DFT results

According to PBE+D3(BJ), 1T-NiTe2 (P-3m1) has a volumetric mass density of 7.980 g/cc, a mean NN distance of 2.575 Å, a length of lattice vector a of 3.836 Å, a unit-cell edge length c of 5.125 Å and an average distance from the Ni site to its 6 nearest neighbors of 2.575 Å. As measured, it has a density of 7.575 g/cm³ (hexagonal, 300 K) and a = 3.861, c = 5.297 Å (CdI2 type).

According to PET-OMat-S+D3(BJ) (machine-learned potential), monoclinic CdMgCl4 (P2/m) has an average volume per atom of 23.7 Å³/atom.

According to MS2, monoclinic Ti3Si3N8 (Pm) has a calculated minimum direct band gap of 2.256 eV.

At the PBEsol level, tetragonal CuNiPtMo9 (P4mm) (+2.4% biaxial strain in the (001) plane) shows an average volume per atom of 14.6 Å³/atom.

At the WC level, monoclinic Bi4N3F3 (C2/m) shows a calculated energy gap of 0.00 eV.

According to r2SCAN, Pb2GeSiO8 (Cmm2) has a calculated minimum direct band gap of 0.280 eV.

According to Stillinger-Weber (force field), Cd2STe (P3m1) (+1% uniaxial strain along [11-20]) has an energy relative to the unstrained structure of 0.588 meV/atom and a uniaxial stress (tension positive) of 0.635 GPa.

At the PET-OMAD-S (machine-learned potential) level, TiMoSi4 (Amm2) shows an average volume per atom of 13.8 Å³/atom.